DFT results

Q: What does r2SCAN ΔSCF on r2SCAN+rVV10 geometries give for a C atom (in C2H6N; bonded to 3 H and N; one of 2 alike) of reacted Zr(NMe2)4 (split into C6H18FN3Zr (with F from the slab, on O and Si) and C2H6N (on Si)) on α-cristobalite SiO2(101) with 4.9 F per nm² (coverage 0.61 per nm²) (remark: its lab check passed, but had no case like this; other products may be lower)?
A: The binding energy Eb of the carbon 1s level with respect to the vacuum level of the surface without adsorbates (calibrated to one measured line) is 291.80 eV.

Q: What does HSE06 ΔSCF on r2SCAN+rVV10 geometries give for a C atom (in C2H6Al; bonded to 3 H and Al, and to Al of the surface) of reacted AlMe3 (split into C2H6Al (on Al and O) and CH3 (on Al)) on α-Al2O3 with a hydroxylated (1-102) facet carrying terminal OH at 4.1 nm⁻² and bridged OH at 4.1 nm⁻² (coverage 0.82 per nm²) (remark: its lab check passed, but had no case like this; other products may be lower)?
A: The binding energy Eb of the carbon 1s level with respect to the vacuum level of the surface without adsorbates (calibrated to one measured line) is 288.83 eV.

Q: What does PBEsol ΔSCF on r2SCAN+rVV10 geometries give for a C atom (bonded to 3 H and Si; one of 5 alike) of intact adsorbed SiMe3(NHSiMe3) on bare monoclinic-phase HfO2 (001) substrate (coverage 0.95 per nm²) (remark: its lab check passed, but had no case like this; the surface is metastable, as it has a lower form; at best metastable, as a reacted form is lower; a bond of the surface opens)?
A: The binding energy Eb of the carbon 1s level with respect to the vacuum level of the surface without adsorbates (calibrated to one measured line) is 289.62 eV.

Task: estimate the HSE06 ΔSCF on r2SCAN+rVV10 geometries result for a C atom (bonded to 2 F and C) of intact adsorbed hexafluorobutadiene on hydroxylated monoclinic ZrO2(-111), with 4.5 bridging OH per nm² (coverage 0.75 per nm²) (remark: its lab check passed, but had no case like this).
Answer: binding energy Eb of the carbon 1s level with respect to the vacuum level of the surface without adsorbates (calibrated to one measured line) 294.39 eV

Task: estimate the PBEsol ΔSCF on r2SCAN+rVV10 geometries result for a C atom (in C4H12NSi; bonded to 2 H, N and C; one of 2 alike) of the adsorbed product of the step N-H* + SiH2(NEt2)2 → N-SiH2(NEt2)* + HNEt2 on TiN(111) with NH adsorbed at 100% of the lattice positions that the next N atoms would occupy (coverage 1.08 per nm²) (remark: its lab check passed, but had no case like this; an idealized termination; the product may have lower forms; the hole is probably overscreened in this small cell).
Answer: EB(C 1s) (EF = 0, calibrated to one experimental line) 287.02 eV

Task: estimate the HSE06 ΔSCF on r2SCAN+rVV10 geometries result for a C atom (bonded to 3 H and C; one of 6 alike) of intact adsorbed SiH2(NHtBu)2 on MgO(100) (clean surface) (coverage 0.71 per nm²) (remark: its lab check passed, but had no case like this).
Answer: binding energy Eb of the carbon 1s level with respect to the vacuum level of the surface without adsorbates (calibrated to one measured line) 289.32 eV

Q: What does PBEsol ΔSCF on r2SCAN+rVV10 geometries give for a C atom (in a molecule with no bond to the surface; bonded to 3 F and C; one of 2 alike) of intact adsorbed hexafluoroacetylacetone (enol) on amorphous Si3N4 (NH2: 4.3 nm⁻², NH: 4.3 nm⁻²) (coverage 0.86 per nm²) (remark: its lab check passed, but had no case like this; one small patch, and a learned potential made the glass; the surface is metastable, as it has a lower form; at best metastable, as a reacted form is lower; less sure, as electrons probably drifted into a level that the hole pulls down)?
A: The binding energy Eb of the carbon 1s level with respect to the vacuum level of the surface without adsorbates (calibrated to one measured line) is 296.63 eV.

Task: estimate the r2SCAN ΔSCF on r2SCAN+rVV10 geometries result for a C atom (bonded to O and 2 C, and to Ir of the surface; C-O 1.40 Å, C-C 1.44 to 1.50 Å, C-surface Ir 2.19 Å) of intact adsorbed Ir(acac)3 on clean Ir(111) surface (coverage 0.63 per nm²) (remark: its lab check passed, but had no case like this).
Answer: EB(C 1s) (EF = 0, calibrated to one experimental line) 285.72 eV

Task: estimate the PBEsol ΔSCF on r2SCAN+rVV10 geometries result for a C atom (bonded to 2 H, C and Ga, and to W of the surface; one of 3 alike) of intact adsorbed GaEt3 on clean W(110) surface (coverage 0.88 per nm²) (remark: its lab check passed, but had no case like this; at best metastable, as a reacted form is lower).
Answer: EB(C 1s) (EF = 0, calibrated to one experimental line) 283.79 eV

Q: What does PBEsol ΔSCF on r2SCAN+rVV10 geometries give for a C atom (bonded to 3 H and Al; one of 2 alike) of intact adsorbed AlMe2(OiPr) on Si(100)-(2×1) with two F atoms per dimer, one at each end (coverage 0.85 per nm²) (remark: its lab check passed, but had no case like this; at best metastable, as a reacted form is lower)?
A: The binding energy Eb of the carbon 1s level with respect to the vacuum level of the surface without adsorbates (calibrated to one measured line) is 289.69 eV.

Q: What does r2SCAN ΔSCF on r2SCAN+rVV10 geometries give for a C atom (bonded to H and 2 C; C-C 1.38 to 1.48 Å) of intact adsorbed Pt(MeCp)Me3 on Ge(100)-p(2×2) (clean, buckled dimers) (coverage 0.78 per nm²) (remark: its lab check passed, but had no case like this; partly dissociated, with a bond stretched by over 18%; at best metastable, as a reacted form is lower; less sure, as electrons probably drifted into a level that the hole pulls down)?
A: The binding energy Eb of the carbon 1s level with respect to the vacuum level of the surface without adsorbates (calibrated to one measured line) is 289.17 eV.

Q: What does HSE06 ΔSCF on r2SCAN+rVV10 geometries give for a C atom (bonded to 2 O and C, and to O and La of the surface) of intact adsorbed acetic acid on La2O3(0001) (hexagonal phase, clean surface) (coverage 0.83 per nm²) (remark: its lab check passed, but had no case like this; at best metastable, as a reacted form is lower; a little less sure, as it converged slowly)?
A: The binding energy Eb of the carbon 1s level with respect to the vacuum level of the surface without adsorbates (calibrated to one measured line) is 293.32 eV.

Task: estimate the PBEsol ΔSCF on r2SCAN+rVV10 geometries result for a C atom (bonded to H, 2 C and Pt) of intact adsorbed Pt(MeCp)Me3 on clean, distorted cubic TaN(100) surface (coverage 0.65 per nm²) (remark: its lab check passed, but had no case like this; the thin slab distorts; the surface is metastable, as it has a lower form; partly dissociated, with a bond stretched by over 18%; the slab is probably too thin, so it may be 0.4 eV off).
Answer: EB(C 1s) (EF = 0, calibrated to one experimental line) 284.90 eV

Q: What does r2SCAN ΔSCF on r2SCAN+rVV10 geometries give for a C atom (bonded to H and 2 C; C-C 1.38 to 1.39 Å; one of 2 alike) of intact adsorbed pyridine on GaN(10-10) (clean surface) (coverage 1.01 per nm²) (remark: its lab check passed, but had no case like this; less sure, as electrons probably drifted into a level that the hole pulls down)?
A: The binding energy Eb of the carbon 1s level with respect to the vacuum level of the surface without adsorbates (calibrated to one measured line) is 291.04 eV.

Task: estimate the r2SCAN ΔSCF on r2SCAN+rVV10 geometries result for a C atom (bonded to O and 3 C; one of 4 alike) of intact adsorbed Hf(OtBu)4 on clean Ru(0001) surface (coverage 0.63 per nm²) (remark: its lab check passed, but had no case like this).
Answer: EB(C 1s) (EF = 0, calibrated to one experimental line) 286.51 eV

Q: What does RPBE ΔSCF on r2SCAN+rVV10 geometries give for a C atom (bonded to 3 H and C; C-C 1.51 Å; one of 6 alike) of intact adsorbed Ti(OiPr)4 on clean Cu(111) surface (coverage 0.67 per nm²) (remark: its lab check passed, but had no case like this; the hole is probably overscreened in this small cell)?
A: The EB(C 1s) (EF = 0, calibrated to one experimental line) is 285.31 eV.

Task: estimate the r2SCAN ΔSCF on r2SCAN+rVV10 geometries result for a C atom (in C4O4W; bonded to O and W; one of 3 alike) of the adsorbed product of the step W(CO)5* → W(CO)4* + CO* (earlier: W(CO)6 dissociates at its bond to CO) on bare Co(0001) (coverage 1.19 per nm²) (remark: its lab check passed, but had no case like this; the product may have lower forms).
Answer: EB(C 1s) (EF = 0, calibrated to one experimental line) 285.56 eV

Task: estimate the r2SCAN ΔSCF on r2SCAN+rVV10 geometries result for a C atom (in C6H18N3Ti; bonded to 3 H and N; one of 6 alike) of the adsorbed product of the step Ti(NMe2)4 → Ti(NMe2)3* + NMe2* on GaAs(110) (clean surface) (coverage 0.74 per nm²) (remark: its lab check passed, but had no case like this; the product may have lower forms).
Answer: binding energy Eb of the carbon 1s level with respect to the vacuum level of the surface without adsorbates (calibrated to one measured line) 290.83 eV

Q: What does PBEsol ΔSCF on r2SCAN+rVV10 geometries give for a C atom (in CH3; bonded to 3 H, and to Ge of the surface) of reacted InMe3 (split into CH3In (on Ge and Si), CH3 (on Ge) and CH3 (on Si)) on bare Si0.5Ge0.5(100) in the p(2×2) buckled-dimer reconstruction (coverage 0.82 per nm²) (remark: its lab check passed, but had no case like this; one random arrangement of the alloy; other products may be lower)?
A: The binding energy Eb of the carbon 1s level with respect to the vacuum level of the surface without adsorbates (calibrated to one measured line) is 288.99 eV.